Calculated properties

Formula	Symmetry	Theory	Remark	Result	measured
GaAgMgY	F-43m	r2SCAN	-	mean atoms-in-molecules (AIM) charge on Y 1.54 e; mean atoms-in-molecules (AIM) charge on Mg 1.52 e; mean atoms-in-molecules (AIM) charge on Ag -1.46 e; mean atoms-in-molecules (AIM) charge on Ga -1.60 e	-
ordered SrZn2In1.5Al0.5	P-4m2	r2SCAN	-	modulus of the aluminum nuclear quadrupole coupling e²Qq/h 5.64 MHz; Al NQR frequency ν_NQR (highest line) 1.69 MHz	-
Sc4PI5	C2/m	r2SCAN+rVV10	-	ε″ (interband, 3 eV) 1.1; ε″ (interband, 5 eV) 6.1	-
CaSnO3	Imma	r2SCAN	-	ΔE_hull 30 meV/atom; cohesive energy 5.24 eV atom⁻¹; volumetric mass density 5.49 g cm⁻³; DFT+SOC formation energy -2.465 eV atom⁻¹	CaSnO3 (perovskite type, Pnma): density 5.572 g/cm³ (X-ray cell volume)
Al3Co8Fe4Si	R-3m	r2SCAN + SOC	-	magnetic anisotropy energy density -0.015 MJ/m³; E_MAE -0.0014 meV per magnetic atom; spin magnetization 1.36 T	-
Sc6RuP2	P-62m	r2SCAN	-	net spin moment 0.31 μB per atom	-
Cs3Tm2YS6	C2/m	HSE06	4f levels left out	calculated direct band gap 3.39 eV	-
In2AgBa2	C2/m	r2SCAN	metallic, and in good metals electrons carry most of the heat	ratio of bulk to shear moduli (K/G) 2.05; longitudinal sound velocity 2.86 km/s; transverse speed of sound 1.56 km/s; average sound velocity 1.74 km/s; Debye characteristic temperature 162 K; theoretical minimum κL 0.32 W/mK	-